## Ti2FeKO6 (space group C2/c)
r²SCAN+U results
convex hull distance ΔE_hull: 75 meV/atom
density: 3.10 g/cm3

## MgZrBi (space group P4/nmm)
r²SCAN results
bulk modulus B_0: 67 GPa

## Mn2SrKBr8 (space group P-3)
r²SCAN+U+rVV10 results
shortest Mn–Br bond length: 2.44 Å
shortest Sr–Br bond length: 3.02 Å
shortest K–Br bond length: 3.89 Å

## CaPtH6 (space group R-3m)
r²SCAN shifted to the HSE06 gap results
RI at 589 nm (polarization ⊥ c): 2.27
refractive index along the c axis at 589 nm: 2.31

## RaIF (space group P4/nmm)
r²SCAN+rVV10 results
energy separation ΔE to the next valence band: 0.00 eV

## CrCdF5 (space group C2/c)
r²SCAN+U results
formation enthalpy: -2.79 eV atom⁻¹

## Hf2MgC (space group R-3m)
r²SCAN results
real part of the dielectric function at 633 nm: -0.64
imaginary part of the dielectric function at 633 nm: 22

## In2CeNaBr6 (space group R3)
HSE results
calculated energy gap: 4.14 eV

## UMg3N4 (space group I4/mmm)
HSE results
calculated E_g (direct): 2.88 eV
calculated band gap in the presence of spin-orbit coupling: 2.22 eV
calculated smallest direct gap including spin–orbit coupling (SOC): 2.75 eV

## HfAg3Y3Se8 (space group R-3m)
r²SCAN+rVV10 shifted to the HSE06 gap results
calculated onset–gap separation (E_onset − E_gap): 0.46 eV
energy at which direct absorption first reaches 10 per micrometre: 2.80 eV
direct absorption coefficient at 589 nm: 0.0089 per μm
ideal solar cell efficiency for a 0.5 μm thick absorber with direct absorption only: 10.0 %

## CuRb2Br3 (space group Pnma)
r²SCAN+rVV10 results
C11: 34.8 GPa
C12: 8.8 GPa
C13: 13.9 GPa
C22: 31.6 GPa
C23: 18.1 GPa
C33: 33.4 GPa

## Pu3SeI7 (space group P3m1)
r²SCAN+rVV10 results
average QTAIM charge of Pu: 1.74 e
average QTAIM charge of Se: -1.08 e
average QTAIM charge of I: -0.59 e